Calculated properties

Ca5MgSe6 (C2/m, No. 12)
functional: r²SCAN+rVV10
selenium 4p occupation number per atom: 5.4
barycentre of the filled part of the Se 4p band referenced to the valence band edge Ev: -1.62 eV